We ran DFT-r2SCAN on Sr2Pd3Cu [R-3m] and found that its ρ × λ (worst axis) is 19.9 ×10⁻¹⁶ Ω m².
When Nb2PtN [Cmcm] is calculated with DFT-r2SCAN, the ρ × λ (worst axis) is 65.4 ×10⁻¹⁶ Ω m².
When rhombohedral CrPt₂Sn₄ [R3̄m] is calculated with DFT-r2SCAN, the ρ × λ (worst axis) is 26.4 ×10⁻¹⁶ Ω m² and the spin polarization P of the electric current is 15 %.
When La6N5S [C2/m] is calculated with DFT-r2SCAN, the ρ × λ (worst axis) is 38.1 ×10⁻¹⁶ Ω m².
We ran DFT-r2SCAN on tetragonal LaPd₆Sn [P4/mmm] and found that its ρ × λ (worst axis) is 25.9 ×10⁻¹⁶ Ω m².
We ran r2SCAN+rVV10 on orthorhombic Ba₂InSb₂ [Cmc2₁] and found that its ρ × λ (worst axis) is 143 ×10⁻¹⁶ Ω m².
We ran DFT-r2SCAN on La2Au4InSn3 [P-4m2] and found that its ρ × λ (worst axis) is 30.6 ×10⁻¹⁶ Ω m².
When orthorhombic VWB₂ [Pmc2₁] is calculated with DFT-r2SCAN, the ρ × λ (worst axis) is 11.9 ×10⁻¹⁶ Ω m².